Calculated properties

When a Si vacancy with added 4 H near the interface of pseudomorphic Si0.75Ge0.25 on Si(001) (3.4 Å deep in Si₀.₇₅Ge₀.₂₅, measured from interface 1) is calculated with DFT (r2SCAN) (remark: one site in one model; a nearby site is lower; a lower state of another sort isn't counted; not checked against measurements), the E_B (positive = exothermic binding) from 4 atomic H, same charge 0 on both sides of the reaction is 11.95 eV and the E_b(4 H), free-atom reference, positive if bound, E_F at E_V(Si₀.₇₅Ge₀.₂₅) is 11.95 eV.